Computed values

PBEsol + transition-state theory with r²SCAN vibrations predicts that Si₂W [No. 139] (stoichiometric crystal) (remark: the same calculation in r2SCAN missed its lab check on diffusion in compounds; may not be converged with the cell's size; a lower path may exist) has an activation energy for net-transport (non-tracer) diffusion of Si in the basal plane at 300 °C of 2.67 eV, a log10[D_Si (cm² s⁻¹)] for net mass transport, not tracer diffusion, at 100 °C, ⊥ c of -37.1, a log10[D_Si (cm² s⁻¹)] for net mass transport, not tracer diffusion, at 300 °C, ⊥ c of -24.6 and a log10[D_Si (cm² s⁻¹)] for net mass transport, not tracer diffusion, at 400 °C, ⊥ c of -21.1.